[rev-vdW-DF2] Ru(acac)3 adsorbed on Ru(0001) precovered with 3.8 NH per nm², 1.59 nm² cell, acac: acetylacetonate: net Bader charge of the adsorbate = -1.26 e, adsorption-induced work function shift Δφ = -0.78 eV, maximum harmonic vibrational wavenumber of the adsorbate = 3105 1/cm
[r²SCAN+rVV10] pristine tetragonal SrTiO3(001) with TiO2 termination, etch step *TiF + HF(g) → *TiF-F + H (on 1 O) (HF splitting its H-F bond; once the site has reacted with 1 HF), simulation cell with a 1.21 nm² cross-section parallel to the surface (remark: not checked against measurements; a surface atom is also pulled from its site): E(product) − E(separated reactants) = -0.80 eV
[HSE06] Sn_Ge point defect in unsupported puckered 2D GeSe (remark: a lower bound, as the guest's own compounds aren't counted; not checked against measurements): neutral defect formation energy under Ge-rich conditions, with μ_Sn referenced to α-Sn = -0.38 eV, neutral defect formation energy under Se-rich conditions, with μ_Sn referenced to α-Sn = -0.74 eV
[r2SCAN] amorphous In-Ga-Zn oxide (In:Ga:Zn = 2:2:1), In atom (bonded to 6 O; 3.36 Å from the defect) at interstitial H (charge -1; as H on metal; nearest metals Ga at 1.6 Å, In at 2.5 Å, Zn at 3.3 Å, Zn at 3.3 Å and In at 3.3 Å) (remark: not checked against measurements; a learned potential made the glass; usually not the lowest form at this charge; without the cell's charged background, about 0.2 eV higher per unit of positive charge; with the core hole its sign may differ): initial-state In 1s binding energy relative to the average for indium in the defect-free film = -0.34 eV, defect-induced initial-state shift in the In 1s binding energy of the same atom = -0.05 eV